Computed values

| crystal | space group | functional | result |
|---|---|---|---|
| orthorhombic RhMnGe | Ima2 | DFT (r2SCAN) | interband part of Im ε(ω) at a photon energy of 3 eV 18; interband part of Im ε(ω) at a photon energy of 5 eV 8.6 |
| orthorhombic CoLiCs2O4 | Fddd | r2SCAN+U | average electron effective mass 19.00 m0 |
| monoclinic BiGaIn2 | P21/m | r2SCAN+rVV10 | average QTAIM atomic volume of In 25.3 Å³; average QTAIM atomic volume of Ga 21.2 Å³; average QTAIM atomic volume of Bi 31.4 Å³ |
| triclinic C8H10CoN4O6S2 | P-1 | r2SCAN+rVV10 shifted to the HSE06 gap | absorption threshold for vertical transitions at α = 1 μm⁻¹ 4.29 eV; computed absorption onset relative to the band gap 0.60 eV; absorption threshold for vertical transitions at α = 10 μm⁻¹ 5.08 eV; absorption coefficient at 589 nm from direct transitions 0.00 per μm; η_max of an ideal 0.5 μm thick solar cell (direct transitions only) 0.1 % |